{"compound": "Li2VTe2", "space_group": "No. 115", "method": "PET-OMat-S (machine-learned potential)", "VRH shear modulus G [GPa]": 8.93, "Hill Young's modulus E_H [GPa]": 23.88, "C11 [GPa]": 40.43, "C12 [GPa]": 18.91, "C13 [GPa]": 16.91, "C33 [GPa]": 33.82}
{"compound": "WMoN2", "space_group": "C2/m", "method": "GGA-PBEsol", "DOS within ~0.4 eV of E_F [states/eV per atom]": 0.441}
{"compound": "MgHgSe2", "space_group": "No. 156", "method": "HSE06@PBE", "calculated E_g (direct) [eV]": 0.977}
{"compound": "HfNbNi6", "space_group": "No. 187", "method": "GGA-PBE", "calculated E_g [eV]": 0.00}
{"compound": "Ba2BiVO6", "space_group": "No. 123", "method": "GGA-PBEsol", "calculated E_g [eV]": 0.00}
{"compound": "wurtzite-derived zinc silicon nitride", "system": "+3% [010] uniaxial strain", "method": "PBE+D3(BJ)", "harmonic mean of the directional hole effective masses [m0]": 1.125, "strain-induced change in total energy [meV per atom]": 7.644, "uniaxial stress (+ tensile, − compressive) [GPa]": 7.757}
{"compound": "Al2Hf2O7", "space_group": "No. 12", "method": "MACE-MPA-0 (machine-learned potential)", "lowest Γ-point phonon frequency excluding acoustic modes (imaginary reported as negative) [cm-1]": -43.19}
{"compound": "CrVSe4", "space_group": "Imma", "system": "at 2 GPa", "method": "GGA-PBE", "net magnetic moment μ [Bohr magnetons per atom]": 0.35}
{"compound": "Fe3MnB2", "space_group": "No. 42", "method": "PET-OMat-S (machine-learned potential)", "formation enthalpy [eV atom⁻¹]": -0.31}
{"compound": "W2Mo2SSe7", "space_group": "P3m1", "system": "-1.5% biaxial strain in the (0001) plane", "method": "vdW-DF-cx", "calculated E_g (direct) [eV]": 1.466}
{"compound": "Nb5WC3B3", "space_group": "No. 156", "system": "P = 7.5 GPa", "method": "PET-MAD-S 1.6 (machine-learned potential)", "volume [Å³ per atom]": 11.4}
{"compound": "Mo2SeS3", "system": "2D sheet", "method": "RPBE", "remark": "doubtful", "electron affinity χ [eV]": 3.96}